DFT-HSE06 predicts that Pb2Te5 [C2/m, no. 12] (on the lattice of Sn2Te5) has a calculated minimum direct energy gap of 1.028 eV.
DFT-HSE06 predicts that LiH3N3C3Se3Cl [R3m, no. 160] has a calculated minimum direct energy gap of 2.469 eV and a hole effective mass mh* harmonically averaged over directions of 1.093 mₑ.
rev-vdW-DF2 gives Zr2SnS6 [P-3m1, no. 164] (-1.2% biaxial strain in the (0001) plane) a calculated minimum direct energy gap of 1.397 eV.
DFT-PBEsol gives BaAl2GeO6 [R-3, no. 148] a calculated minimum direct energy gap of 4.368 eV.
DFT-PBEsol gives ScSeCl [Pmmn, no. 59] a calculated minimum direct energy gap of 1.333 eV.
DFT-HSE06 predicts that SrZnGe2O6 [R-3] has a calculated minimum direct energy gap of 5.028 eV and a hole effective mass mh* harmonically averaged over directions of 1.995 mₑ.
WC predicts that PbBiPO6 [P312, no. 149] (on the lattice of BaBiPO6) has a calculated minimum direct energy gap of 1.413 eV.
optB86b-vdW gives C5H5Br2N [Pca21, no. 29] a calculated minimum direct energy gap of 2.386 eV.